DFT results

HSE06 hybrid DFT predicts that the Sc_Al–Zr_Al center in aluminum nitride (charge 0, spin 1/2, about C1 symmetry, nucleus: Al with 4 N at 1.88 to 1.89 Å, 5.31 Å from the atom with the most spin) (remark: the isotropic part lacks core polarization) has an isotropic ²⁷Al HFCC of 14.9 MHz and a b(²⁷Al) = (A_∥ − A_iso)/2 of 0.72 MHz.